crystal & symmetry & case & theory & result \\
\hline
HNaO & Pbcm, no. 57 & - & PBE & mean electron mass 0.43 electron masses \\
GeN$_{2}$Zn & R3m, no. 160 & keeping the ZnSiN$_{2}$ lattice & PET-OMAD-S+D3(BJ) (machine-learned potential) & lowest optical phonon at the zone centre (negative if imaginary) 85.20 cm⁻¹ \\